* HBr on the bare IrO<sub>2</sub>(110) surface, coverage 0.83 per nm², reacted: split into Br (on Ir) and H (on O), 1 Br-H bond opened: r²SCAN+rVV10 (remark: the thin slab distorts) nonlocal correlation contribution to the adsorption energy (dispersion) -0.24 eV